DFT results

MnNi3S4 in P-43m was studied in PBEsol, where its ΔHf equals -0.59 eV atom⁻¹.
NaGaSTe in Cc was studied in PBEsol, where its mean distance d_avg of the 4 nearest atoms from the Na site equals 2.970 Å.